First-principles data

We ran r²SCAN on AsOPr (space group No. 44) and found that its density is 6.08 g/cm³, its energy above competing phases is -34 meV/atom and its states at Fermi level is 0.12 per eV per atom.
When C₂SbTi₃ (space group No. 194) is calculated with r²SCAN, the density is 6.04 g/cm³, the energy above competing phases is -9 meV/atom, the cohesive energy is 6.16 eV/atom and the states at Fermi level is 0.40 per eV per atom.